Computed values

With MACE-MPA-0 (machine-learned potential), we obtain for TaRh2Ni [I4/mmm] (remark: without LO-TO splitting) a maximum zone-center phonon frequency (no LO-TO splitting) of 194 cm^-1.

Calculations on a neutral Sc self-interstitial (Sc(i)) in scandium silicide Sc3Si5 [P31m] (supercell of 24 atoms, under scandium-rich conditions) with r2SCAN+D3(BJ) yield a ΔEf of 1.9 eV.

With BEEF-vdW, we obtain for a neutral Al vacancy (VAl) (site 2 of 5) in intermetallic Ru2Co2PtAl5 [P4mm] (supercell of 40 atoms) (remark: doubtful) a M_tot per cell of 0.001 Bohr magnetons.

Calculations on substitutional N on the O site (NO) (2-fold site) in LiKSO4 [P63] (1 of 24 replaced) with r²SCAN yield a theoretical widest gap in the density of states around EF of 4.686 eV and a theoretical E_gap (HOMO-LUMO) of 0.000 eV.